bare C54-TiSi2(001), Ru atom (bonded to 4 C, and to 2 Si and 2 Ti of the surface) of intact adsorbed RuCp2, coverage 0.64 per nm² by r2SCAN+rVV10 (remark: the thin slab distorts; the surface is metastable, as it has a lower form; partly dissociated, with a bond stretched by over 18%; a bond of the surface opens) -> shortest bond length Ru-C 2.16 Å, longest bond length Ru-C 2.50 Å, shortest bond length Ru-Si (to the surface) 2.27 Å, longest bond length Ru-Si (to the surface) 2.29 Å, shortest bond length Ru-Ti (to the surface) 2.65 Å, longest bond length Ru-Ti (to the surface) 3.01 Å